Calculated properties

| Crystal | Case | Method | Highest occupied level of the slab (before the step, relative to vacuum) [eV] | Lowest unoccupied level of the slab (before the step, relative to vacuum) [eV] | Highest occupied level of the slab (after the step, with any gaseous product gone, relative to vacuum) [eV] | Lowest unoccupied level of the slab (after the step, with any gaseous product gone, relative to vacuum) [eV] |
|---|---|---|---|---|---|---|
| α-cristobalite SiO2(101) surface with 4.9 single silanol groups/nm² | reaction O-H* + GeCl4 + pyridine → O-GeCl3* + pyridine·HCl (first ligand exchange), 1.63 nm² cell | r²SCAN+rVV10 | -8.31 | -1.60 | -7.85 | -3.12 |